Computed values

We ran r2SCAN on SrMoO₄ (space group P4/nbm) and found that its net magnetic moment μ is 0.00 μB per atom. When CaAuIn (space group Pnma) is calculated with PBE, the net magnetic moment μ is 0.00 μB per atom. When NaLi₂In₃Sn₃ (space group Imm2) is calculated with r2SCAN, the net magnetic moment μ is 0.00 μB per atom. We ran r2SCAN on AgAu(CN)₄ (space group P2/c) and found that its net magnetic moment μ is 0.00 μB per atom. We ran HSE06+D3 on ordered SrI₀.₅Cl₁.₅ (space group P3m1) and found that its net magnetic moment μ is 0.00 μB per atom. When Mn3Si3B2O12 (space group Ia-3d) is calculated with r2SCAN+U, the net magnetic moment μ is 0.00 μB per atom. When Mg₂FeMoO₆ (space group R3) is calculated with r2SCAN+U, the net magnetic moment μ is 0.40 μB per atom. We ran HSE06+D3 on ordered BiOI₀.₅Br₀.₅ (space group P4/nmm) and found that its net magnetic moment μ is 0.00 μB per atom. We ran r2SCAN+rVV10 on ZrI₂ (space group Pnma) and found that its net magnetic moment μ is 0.00 μB per atom. We ran r2SCAN+rVV10 on KPbPS₄ (space group Pnma) and found that its net magnetic moment μ is 0.00 μB per atom. When Zr₃Be₄Si₂ (space group P-62m) is calculated with r2SCAN, the net magnetic moment μ is 0.00 μB per atom. When CsRbTaSbO₆ (space group C2/m) is calculated with r2SCAN, the net magnetic moment μ is 0.00 μB per atom. When half-Heusler ZrPtSn is calculated with r2SCAN+rVV10, the net magnetic moment μ is 0.00 μB per atom. When half-Heusler YNiSb is calculated with r2SCAN+rVV10, the net magnetic moment μ is 0.00 μB per atom. We ran r2SCAN on MnCoPtAl (space group P4/nmm) and found that its net magnetic moment μ is 1.25 μB per atom. We ran r2SCAN+rVV10 on CuIrS₄ (space group P2₁/c) and found that its net magnetic moment μ is 0.00 μB per atom.